DFT results

Within r²SCAN, the $\mathrm{H_{O}}$ defect in tetragonal ZrO$_2$ (remark: this charge state isn't settled) is found to have a shortest H–O separation, defect charge +3 of 0.98 Å, a distance of the H atom from the lattice site, charge +3 of 1.97 Å, a shortest H–Zr separation, defect charge -3 of 1.91 Å and a distance of the H atom from the lattice site, charge -3 of 1.29 Å. The $\mathrm{H_{i}}$ defect in rhombohedral LaAlO$_3$ was studied in HSE (remark: this charge state isn't settled), where its shortest H–O separation, defect charge +1 equals 0.98 Å and its shortest H–La separation, defect charge -1 equals 1.94 Å.